Simulation summary

Compound  Case  Functional  Remark  Result
pristine Ru(0001)  reaction HfCl4 → HfCl4* (between the inhibitors) at a full inhibitor layer of ethanol (bound by EtOH → C2H5O* + ½ H2; 5.7 per nm²), cell footprint 1.57 nm², gas pressure set to 10 Pa  transition-state theory on rev-vdW-DF2//r²SCAN+rVV10  not checked against measurements; from a constrained structure, not a true saddle; the inhibitors move aside, over an unknown barrier; the top may be a constrained point on the way into the layer; with estimated vibrations  Arrhenius activation energy of the reaction from the adsorbed state at 250 °C 0.32 eV; base-10 logarithm of the unimolecular rate constant from the adsorbed state in s⁻¹ at 250 °C 9.0
pristine Cu(111)  bis(ethylcyclopentadienyl)ruthenium adsorbed on a full inhibitor layer of isopropanol (bound by iPrOH → C3H7O* + ½ H2; 3.4 per nm²), A = 1.48 nm² per cell  rev-vdW-DF2//r²SCAN+rVV10  not checked against measurements  non-dissociative adsorption energy (negative if bound) -0.56 eV